With ωB97M-V/SMD//B3LYP-D4 with no outer waters, we obtain for [Co(SO3)(H2O)5] in aqueous solution (octahedral, quartet, ligand bound by 1 O; ligand, in any protonation state: sulfite) a Wiberg bond order from Co to the ligand's O of 0.23, a lowest Wiberg bond order from Co to water of 0.14 and a highest Wiberg bond order from Co to water of 0.17.